First-principles data

Within r²SCAN, Zn4S3Se [Pmn21] is found to have an atomic volume of 20.3 Å3/atom.
Within GGA-PBEsol, Ga2GeTe4 [C2/m] is found to have an atomic volume of 27.5 Å3/atom.
Within r²SCAN, barium gallate [P6322, hexagonal] is found to have an atomic volume of 15.9 Å3/atom.
Cd6MgSe3Te4 [R3m] was studied in HSE, where its atomic volume equals 32.3 Å3/atom.
ZnInTlSiTe4 [I222, orthorhombic] was studied in HSE, where its atomic volume equals 30.9 Å3/atom.
Within rVV10, InSbS3 [C2/m, monoclinic] ((100) in-plane biaxial strain of +1%) is found to have an atomic volume of 25.6 Å3/atom.
wolframite-type scandium niobate (-1% [001] uniaxial strain) was studied in r²SCAN, where its atomic volume equals 11.6 Å3/atom.
Cu2BaP2 [P4/nmm, tetragonal] was studied in AM05, where its atomic volume equals 17.4 Å3/atom.
MgSe [R3m] (-1.6% uniaxial strain along [1-100]) was studied in r²SCAN, where its atomic volume equals 26.0 Å3/atom.
IrLiTe2 [P-3m1, trigonal] was studied in SevenNet-l3i5 (machine-learned potential), where its atomic volume equals 21.8 Å3/atom.
Mg2Zn3STe4 [R3m, rhombohedral] was studied in r2SCANh, where its atomic volume equals 28.5 Å3/atom.
Within GGA-PBEsol, Cd2PbS2Te [I-4m2] is found to have an atomic volume of 31.1 Å3/atom.
Within TM, BaNi2As2 [P-3m1] is found to have an atomic volume of 20.0 Å3/atom.
Within r2SCAN0, CuBa4LiC2O10 [I-42m, tetragonal] is found to have an atomic volume of 13.9 Å3/atom.
AlGa3PSb3 [Cm, monoclinic] ((010) in-plane biaxial strain of +2%) was studied in GGA-PBEsol, where its atomic volume equals 27.1 Å3/atom.
ScMoN3 [Cmcm] was studied in PET-OMAD-S (machine-learned potential), where its atomic volume equals 12.0 Å3/atom.